Simulation summary

Q: What does r2SCAN molecular dynamics give for a lattice F atom given an initial recoil energy in AlF₃ (aluminum fluoride) (α-AlF₃, 2 Al neighbours, 176-atom supercell at 0 K, PKA direction ≈3° from [101̄0], 49° from the closest bond direction, impact parameter 0.3 Å with the F atom 5.0 Å ahead, single trajectory at E_PKA = 29.7 eV)?
A: The potential energy relative to the perfect crystal at 30.27 fs is 14.28 eV, the potential energy relative to the perfect crystal at 45.41 fs is 20.10 eV, the potential energy relative to the perfect crystal at 70.15 fs is 21.70 eV, the potential energy relative to the perfect crystal at 101.1 fs is 18.14 eV, the potential energy relative to the perfect crystal at 151.48 fs is 17.30 eV and the potential energy relative to the perfect crystal at 226.79 fs is 13.69 eV.